{"formula": "InGa2BSb4", "sg": "Pm", "xc": "AM05", "remark": "doubtful: the average over energy may be far from the value at the Fermi level itself, and can even change the other way", "density of states N(E) averaged over approximately E_F ± 0.2 eV [states/eV per atom]": 0.058}
{"formula": "WPt2", "sg": "Immm", "case": "+3% biaxial strain in the (001) plane, other dimensions held", "xc": "r²SCAN+D3(BJ)-ATM", "density of states N(E) averaged over approximately E_F ± 0.2 eV [states/eV per atom]": 0.563, "mean carrier speed at the Fermi energy [10⁵ m/s]": 5.501, "total energy per atom referenced to zero strain [meV/atom]": 58.78, "average of the two in-plane principal stresses (tension taken as positive) [GPa]": 19.15}
{"formula": "La1 Pd1 Si1", "sg": "P63/mmc", "xc": "LAK", "density of states N(E) averaged over approximately E_F ± 0.2 eV [states/eV per atom]": 0.784}
{"formula": "Zr3SnH", "sg": "Pm-3m", "case": "on the lattice of Ti3SnH", "xc": "LDA", "density of states N(E) averaged over approximately E_F ± 0.2 eV [states/eV per atom]": 0.886}
{"formula": "C1 Si3", "sg": "P3m1", "xc": "PBEsol", "density of states N(E) averaged over approximately E_F ± 0.2 eV [states/eV per atom]": 0.251, "mean carrier speed at the Fermi energy [10⁵ m/s]": 5.556, "polarization-averaged intraband plasma energy [eV]": 3.959, "ω_p (basal plane) [eV]": 4.454, "unscreened plasma frequency along c [eV]": 2.714, "direction-averaged resistivity scaling figure of merit (ρ_0λ) [10⁻¹⁶ Ω m²]": 18.85}
{"formula": "NiAs-type NbS", "sg": "P63/mmc", "xc": "r²SCAN", "density of states N(E) averaged over approximately E_F ± 0.2 eV [states/eV per atom]": 0.651, "mean carrier speed at the Fermi energy [10⁵ m/s]": 5.575}
{"formula": "Al2 Ca1 Sb2", "sg": "R-3m", "xc": "PBEsol", "density of states N(E) averaged over approximately E_F ± 0.2 eV [states/eV per atom]": 0.061, "VRH shear modulus G [GPa]": 26.55, "isotropic Young's modulus in the Voigt–Reuss–Hill (VRH) scheme [GPa]": 67.30, "elastic stiffness constant C11 [GPa]": 93.61, "elastic stiffness constant C12 [GPa]": 29.41, "elastic stiffness constant C13 [GPa]": 30.66}
{"formula": "Ag1 Ca1 Cd1 La1", "sg": "P4mm", "xc": "WC", "density of states N(E) averaged over approximately E_F ± 0.2 eV [states/eV per atom]": 0.807, "mean carrier speed at the Fermi energy [10⁵ m/s]": 3.540}
{"formula": "Co3NiAl4", "sg": "Im-3m", "xc": "HSE06", "density of states N(E) averaged over approximately E_F ± 0.2 eV [states/eV per atom]": 0.252, "spin polarization ratio near the Fermi energy [%]": -2.69, "max. atomic spin moment m_s [Bohr magnetons]": 1.279}
{"formula": "Ti3ZrRu4", "sg": "Pmmm", "xc": "r²SCAN", "density of states N(E) averaged over approximately E_F ± 0.2 eV [states/eV per atom]": 0.254}
{"formula": "ordered NiGa0.5Al0.5", "sg": "P4/mmm", "xc": "r²SCAN", "density of states N(E) averaged over approximately E_F ± 0.2 eV [states/eV per atom]": 0.418, "mean carrier speed at the Fermi energy [10⁵ m/s]": 7.095, "polarization-averaged intraband plasma energy [eV]": 7.249, "ω_p (basal plane) [eV]": 7.408, "unscreened plasma frequency along c [eV]": 6.920, "direction-averaged resistivity scaling figure of merit (ρ_0λ) [10⁻¹⁶ Ω m²]": 7.329}
{"formula": "Co2 Ge1 La1 Si1", "sg": "I4mm", "xc": "LDA", "density of states N(E) averaged over approximately E_F ± 0.2 eV [states/eV per atom]": 0.862}
{"formula": "Au1 In2", "sg": "Fm-3m", "case": "-0.75% strain applied along the [110] axis", "xc": "SOGGA11", "density of states N(E) averaged over approximately E_F ± 0.2 eV [states/eV per atom]": 0.330, "mean carrier speed at the Fermi energy [10⁵ m/s]": 11.97, "total energy per atom referenced to zero strain [meV/atom]": 0.239, "uniaxial stress (tension positive) [GPa]": -0.401}
{"formula": "Ga1 In1 Pt5", "sg": "P4/mmm", "xc": "HSE06", "density of states N(E) averaged over approximately E_F ± 0.2 eV [states/eV per atom]": 0.478}
{"formula": "N1 Zr2", "sg": "I41/amd", "case": "biaxial ε_∥ = +1.5%, (001) plane", "xc": "mBEEF", "density of states N(E) averaged over approximately E_F ± 0.2 eV [states/eV per atom]": 0.445, "total energy per atom referenced to zero strain [meV/atom]": 7.475, "average of the two in-plane principal stresses (tension taken as positive) [GPa]": 4.940}
{"formula": "CuPdAs", "sg": "F-43m", "xc": "r²SCAN", "density of states N(E) averaged over approximately E_F ± 0.2 eV [states/eV per atom]": 0.490, "mean carrier speed at the Fermi energy [10⁵ m/s]": 8.050}
{"formula": "Sc2SnSb", "sg": "R-3m", "case": "on the lattice of Sc2SnAs", "xc": "mBEEF", "density of states N(E) averaged over approximately E_F ± 0.2 eV [states/eV per atom]": 0.328, "mean carrier speed at the Fermi energy [10⁵ m/s]": 6.609}
{"formula": "Al2 In1 Zn2", "sg": "I4/mmm", "xc": "r²SCAN", "density of states N(E) averaged over approximately E_F ± 0.2 eV [states/eV per atom]": 0.240, "polarization-averaged intraband plasma energy [eV]": 8.180, "ω_p (basal plane) [eV]": 9.195, "unscreened plasma frequency along c [eV]": 5.624, "direction-averaged resistivity scaling figure of merit (ρ_0λ) [10⁻¹⁶ Ω m²]": 10.60, "in-plane ρλ product [10⁻¹⁶ Ω m²]": 8.489}
{"formula": "Y2In2S", "sg": "R-3m", "case": "+2% biaxial strain in the (0001) plane", "xc": "LDA", "density of states N(E) averaged over approximately E_F ± 0.2 eV [states/eV per atom]": 0.658}
{"formula": "Ag3CuIn2", "sg": "Pm", "case": "+1.5% shear strain between [001] and [010]", "xc": "LDA", "density of states N(E) averaged over approximately E_F ± 0.2 eV [states/eV per atom]": 0.257, "total energy per atom referenced to zero strain [meV/atom]": 0.543, "shear stress σ_s [GPa]": 0.586}
{"formula": "Mg4Rh3Ni", "sg": "R-3m", "xc": "BEEF-vdW", "density of states N(E) averaged over approximately E_F ± 0.2 eV [states/eV per atom]": 0.527}
{"formula": "Al1 Ir1 Mg1 Rh1", "sg": "F-43m", "xc": "MS2", "density of states N(E) averaged over approximately E_F ± 0.2 eV [states/eV per atom]": 0.251, "mean carrier speed at the Fermi energy [10⁵ m/s]": 9.779}
{"formula": "In5 Ti3", "sg": "Pmmm", "xc": "r²SCAN", "density of states N(E) averaged over approximately E_F ± 0.2 eV [states/eV per atom]": 0.543}
{"formula": "Ga2 Hf5 N2 Zr1", "sg": "Amm2", "xc": "r²SCAN", "density of states N(E) averaged over approximately E_F ± 0.2 eV [states/eV per atom]": 0.471}
{"formula": "Rh1 W1", "sg": "Pmma", "xc": "r²SCAN", "density of states N(E) averaged over approximately E_F ± 0.2 eV [states/eV per atom]": 0.698, "mean carrier speed at the Fermi energy [10⁵ m/s]": 5.448}
{"formula": "As1 Ca1 Pd1", "sg": "P-6m2", "xc": "HSE06", "density of states N(E) averaged over approximately E_F ± 0.2 eV [states/eV per atom]": 0.364, "mean carrier speed at the Fermi energy [10⁵ m/s]": 7.908}
{"formula": "ordered Hf0.5Ti0.5Ta2", "sg": "F-43m", "xc": "r²SCAN", "density of states N(E) averaged over approximately E_F ± 0.2 eV [states/eV per atom]": 2.267, "polarization-averaged intraband plasma energy [eV]": 4.038, "direction-averaged resistivity scaling figure of merit (ρ_0λ) [10⁻¹⁶ Ω m²]": 7.331}
{"formula": "Zn1 Zr1", "sg": "P4/mmm", "xc": "r²SCAN+D3(BJ)", "density of states N(E) averaged over approximately E_F ± 0.2 eV [states/eV per atom]": 0.234}
{"formula": "ScCu4Al", "sg": "F-43m", "xc": "AM05", "density of states N(E) averaged over approximately E_F ± 0.2 eV [states/eV per atom]": 0.177}
{"formula": "Y2C", "sg": "P-3m1", "xc": "r²SCAN", "density of states N(E) averaged over approximately E_F ± 0.2 eV [states/eV per atom]": 0.861, "mean carrier speed at the Fermi energy [10⁵ m/s]": 2.251, "energy per atom referenced to the R-3m structure [meV/atom]": 30.38}
{"formula": "Pd3 Ti2", "sg": "C2/m", "xc": "r²SCAN", "density of states N(E) averaged over approximately E_F ± 0.2 eV [states/eV per atom]": 0.927}
{"formula": "LaSc2Mg3", "sg": "P4/mmm", "xc": "r²SCAN+SOC", "density of states N(E) averaged over approximately E_F ± 0.2 eV [states/eV per atom]": 1.032}